Formula, Symmetry, System, Theory, Result
tetragonal KLiTe, "P4/nmm, tetragonal", -, r2SCAN+rVV10, phonon cut-off frequency ν_max 348 cm⁻¹; highest LO phonon frequency at Γ 348 cm⁻¹; phonon band center 158 cm⁻¹; θD (from mean phonon frequency) 302 K; width of the widest forbidden frequency range between phonon bands 110 cm⁻¹; ZPVE 29.3 meV per atom
monoclinic MgPTe₃, "C2/m, monoclinic", at 300 K, r2SCAN+rVV10, median group velocity vg of the heat carriers in the most thermally resistive direction 1.2 km/s; median lifetime of heat-carrying phonons along the direction of lowest thermal conductivity 30 ps